DFT results

At the rev-vdW-DF2//r2SCAN+rVV10 level, β-Si3N4(10-10) with 4.5 NH2 and 4.5 NH per nm², after adsorbing 6.0 HF per nm² (1.32 nm² cell) shows a vacuum potential energy step change from the unmodified surface, relative to the deep-slab potential of -0.03 eV. According to r2SCAN+rVV10, originally adsorbate-free Si(111) in the (2×2) adatom/rest-atom reconstruction, with 3.9 Cl nm⁻² added by adsorption (1.53 nm² cell) (remark: this method missed its lab check on level shifts) has a vacuum potential energy step change from the unmodified surface, relative to the deep-slab potential of 0.47 eV.